Ru3Ta (P-6m2) / DFT-r2SCAN / lightness (L*) 87 / color coordinate a* -1 / CIELAB yellow-blue coordinate b* -2 / CIE 1976 a,b chroma 2
V6YGe6 (P6/mmm) / DFT-r2SCAN / lightness (L*) 73 / color coordinate a* 1 / CIELAB yellow-blue coordinate b* 2 / CIE 1976 a,b chroma 2
ZnMgY (Pnma) / DFT-r2SCAN / lightness (L*) 76 / color coordinate a* 0.00 / CIELAB yellow-blue coordinate b* -3 / CIE 1976 a,b chroma 3
Zn16AgHf2 (R3m) / DFT-r2SCAN / lightness (L*) 79 / color coordinate a* 1 / CIELAB yellow-blue coordinate b* 0.00 / CIE 1976 a,b chroma 1
SnInSb (Cm) / r²SCAN+rVV10 / lightness (L*) 91 / color coordinate a* -1 / CIELAB yellow-blue coordinate b* 0.00 / CIE 1976 a,b chroma 1
Pt2CoSc (P4/mmm) / DFT-r2SCAN / lightness (L*) 80 / color coordinate a* 0.00 / CIELAB yellow-blue coordinate b* -4 / CIE 1976 a,b chroma 4
Ag2RhCa8 (C2/m) / DFT-r2SCAN / lightness (L*) 84 / color coordinate a* 0.00 / CIELAB yellow-blue coordinate b* 8 / CIE 1976 a,b chroma 8
Pt2Ba6NBr3 (C2/m) / r²SCAN+rVV10 / lightness (L*) 52 / color coordinate a* 0.00 / CIELAB yellow-blue coordinate b* -3 / CIE 1976 a,b chroma 3
RhLa6P2S3 (C2/m) / r²SCAN+rVV10 / lightness (L*) 59 / color coordinate a* -2 / CIELAB yellow-blue coordinate b* -7 / CIE 1976 a,b chroma 8
Rh4Y2Ge3Sb (P-4m2) / DFT-r2SCAN / lightness (L*) 75 / color coordinate a* 3 / CIELAB yellow-blue coordinate b* 8 / CIE 1976 a,b chroma 8
Al4Zn2Zr3 (C2/m) / DFT-r2SCAN / lightness (L*) 74 / color coordinate a* 1 / CIELAB yellow-blue coordinate b* 4 / CIE 1976 a,b chroma 4
SnGaIn2 (P4/mmm) / DFT-r2SCAN / lightness (L*) 95 / color coordinate a* 0.00 / CIELAB yellow-blue coordinate b* 0.00 / CIE 1976 a,b chroma 1
ZrSrP2 (R3m) / DFT-r2SCAN / lightness (L*) 63 / color coordinate a* 12 / CIELAB yellow-blue coordinate b* 7 / CIE 1976 a,b chroma 14
ZnNiFeTi (F-43m) / DFT-r2SCAN / lightness (L*) 78 / color coordinate a* 2 / CIELAB yellow-blue coordinate b* -4 / CIE 1976 a,b chroma 4
Ag2ZrHfGe4 (P4mm) / DFT-r2SCAN / lightness (L*) 81 / color coordinate a* 0.00 / CIELAB yellow-blue coordinate b* 5 / CIE 1976 a,b chroma 5
ordered HfTe1.5Se0.5 (P-3m1) / r²SCAN+rVV10 / lightness (L*) 70 / color coordinate a* -5 / CIELAB yellow-blue coordinate b* 15 / CIE 1976 a,b chroma 16